First-principles data

* TiSc<sub>3</sub>O<sub>2</sub>N<sub>2</sub> (R-3m): r²SCAN magnetic moment per atom 0.00 μB per atom
* SnNiTa (F-43m), (100) facet, spin polarization neglected: r²SCAN surface formation energy 1.58 J/m2
* MoGa<sub>2</sub>O<sub>5</sub> (Pnnm): r²SCAN ΔE<sub>f</sub> -2.00 eV atom⁻¹
* ZrCa<sub>3</sub>O<sub>5</sub> (Cmc2<sub>1</sub>): r²SCAN magnetic moment per atom 0.00 μB per atom
* Pd<sub>5</sub>CoSi<sub>3</sub> (Amm2), (011) facet: r²SCAN surface formation energy 1.60 J/m2
* V2Cr2C3 (R-3m), double counting: fixed, bands: r2scan, kelvin: 600: r2SCAN+DMFT at 600 K with a fixed double counting, paramagnetic DMFT gap in the paramagnetic phase 0.0 eV, DMFT mass enhancement 1/Z 1.31, linear specific-heat coefficient γ (DMFT, per f.u.) 11.9 mJ/(mol K²), largest long-lived local moment along one axis in paramagnetic DMFT 0.32 Bohr magnetons, highest DMFT-calculated instantaneous local moment along the quantization axis 1.97 Bohr magnetons
* CuAuTa2Se5 (P21/m): r2SCAN+rVV10 ΔE<sub>f</sub> -0.64 eV atom⁻¹
* NbNiO<sub>4</sub> (C2/m): r²SCAN compression modulus 171 GPa
* Li2Hf2IrPtAlSn (I212121), (112) surface: r²SCAN (remark: may be polar) surface formation energy 1.70 J/m2
* Ir<sub>5</sub>NiCo<sub>4</sub> (Amm2): r²SCAN magnetic moment per atom 1.19 μB per atom
* Mo<sub>2</sub>WB<sub>2</sub> (Cmmm): r²SCAN magnetic moment per atom 0.00 μB per atom
* TiHf<sub>2</sub>N (Immm), (010) facet: r²SCAN surface formation energy 2.02 J/m2
* InFeNiZnO<sub>5</sub> (P3m1): r2SCAN+U magnetic moment per atom 0.00 μB per atom
* SnZnSb<sub>2</sub> (P-4m2): G0W0@HSE06 with spin-orbit coupling signed inversion gap at the G0W0 level (negative when bands are inverted) 0.29 eV, G₀W₀ margin of the topological class 0.29 eV
* ScAl4Bi4 (P1): r2SCAN+rVV10 ΔE<sub>f</sub> -0.14 eV atom⁻¹
* Mg7Zn2Fe21O39N (P1): r²SCAN G 73 GPa, Young's modulus E 193 GPa
* PtNi<sub>10</sub>Co<sub>12</sub>B<sub>6</sub> (Fm-3m), double counting: fixed, bands: pbesol, kelvin: 600: PBEsol+DMFT at 600 K with a fixed double counting, paramagnetic DMFT gap in the paramagnetic phase 0.0 eV, DMFT mass enhancement 1/Z 1.89, linear specific-heat coefficient γ (DMFT, per f.u.) 215.1 mJ/(mol K²), largest long-lived local moment along one axis in paramagnetic DMFT 0.60 Bohr magnetons, highest DMFT-calculated instantaneous local moment along the quantization axis 1.55 Bohr magnetons
* Fe<sub>7</sub>WC (I-4m2): r²SCAN compression modulus 201 GPa
* TaInN (Pmm2): r²SCAN ΔE<sub>f</sub> -0.85 eV atom⁻¹
* NbTa<sub>2</sub>LaN<sub>6</sub> (Cm): r²SCAN ΔE<sub>f</sub> -1.34 eV atom⁻¹
* InAgS<sub>2</sub> (R-3m): G0W0@r2SCAN lowest direct E<sub>g</sub>^QP (G0W0 from r2SCAN) 0.88 eV, G₀W₀/r²SCAN gap difference E<sub>g</sub>(direct) − E<sub>g</sub>(fundamental) 0.05 eV [lab value: InAgS2 (chalcopyrite, I-42d): band gap 1.9 eV (direct, at unspecified low temperature, electroreflectance)]
* GaIr<sub>2</sub>Co<sub>5</sub> (Cmmm): r²SCAN atomic volume 12.5 Å3/atom
* CoCuF<sub>8</sub> (C2/c): r²SCAN compression modulus 26 GPa
* GaCoGe<sub>2</sub> (P3m1): r²SCAN magnetic moment per atom 0.00 μB per atom